First-principles data

the Si2N• dangling-bond center near the nitrided SiO2/Si(110) interface (0.3 Å into the amorphous SiO2 from interface 2, total charge 0, reaction: N• + H2 → N-H + H) was studied in r²SCAN (remark: one path at one site in one model; the released atom ends up bonded, not free; only H's modes are counted; not checked against measurements), where its ZPE correction to the forward barrier (H) equals -0.094 eV, its ΔZPE of the forward barrier for D equals -0.066 eV, its zero-point shift of the backward barrier, protium equals -0.238 eV, its zero-point correction to the reverse barrier with deuterium equals -0.168 eV, its zero-point energy of the products minus that of the reactants, with hydrogen equals 0.144 eV and its zero-point energy contribution to ΔE of reaction, with deuterium equals 0.102 eV.
a Si dangling bond bonded to two C atoms and one N atom near the interface between nitrided SiO2 and 4H-SiC(11-20) (0.6 Å into the 4H-SiC from interface 2, total charge -1, reaction: Si-H → H in one of that atom's back bonds) was studied in r²SCAN (remark: one path at one site in one model; the bonds that change differ from those named; only H's modes are counted; the same calculation in HSE06 missed its lab check), where its ZPE correction to the forward barrier (H) equals -0.078 eV, its ΔZPE of the forward barrier for D equals -0.055 eV, its zero-point shift of the backward barrier, protium equals -0.092 eV, its zero-point correction to the reverse barrier with deuterium equals -0.065 eV, its zero-point energy of the products minus that of the reactants, with hydrogen equals 0.014 eV and its zero-point energy contribution to ΔE of reaction, with deuterium equals 0.010 eV.
Within r²SCAN, an O vacancy near the interface of amorphous Al2O3 on the (001) surface of bixbyite In2O3 (1.1 Å into the amorphous Al2O3 from interface 2, total charge +1, reaction: H in the O vacancy → the vacancy + H on a nearby anion) (remark: one path at one site in one model; an end point may not be fully relaxed; more than one step, with one saddle converged; the products have a lower arrangement; only H's modes are counted, with one too many at the saddle; not checked against measurements) is found to have a ZPE correction to the forward barrier (H) of 0.111 eV, a ΔZPE of the forward barrier for D of 0.079 eV, a zero-point shift of the backward barrier, protium of -0.005 eV, a zero-point correction to the reverse barrier with deuterium of -0.003 eV, a zero-point energy of the products minus that of the reactants, with hydrogen of 0.116 eV and a zero-point energy contribution to ΔE of reaction, with deuterium of 0.082 eV.
a regular Zn-O bond near the interface of amorphous SiO2 on amorphous InGaZnO4 (0.6 Å into the amorphous SiO2 from interface 1, total charge 0, reaction: among the atoms of Zn-O + NH3, a step that breaks In-O, In-O, Zn-O, Zn-O, Zn-O, Si-N and N-H and forms In-O, Zn-N, Zn-O, Zn-N and O-H) was studied in r²SCAN (remark: one path at one site in one model; a more direct path may be much lower; may include a change elsewhere in the stack; only H's modes are counted; not checked against measurements), where its ZPE correction to the forward barrier (H) equals -0.068 eV, its ΔZPE of the forward barrier for D equals -0.048 eV, its zero-point shift of the backward barrier, protium equals -0.037 eV, its zero-point correction to the reverse barrier with deuterium equals -0.026 eV, its zero-point energy of the products minus that of the reactants, with hydrogen equals -0.031 eV and its zero-point energy contribution to ΔE of reaction, with deuterium equals -0.022 eV.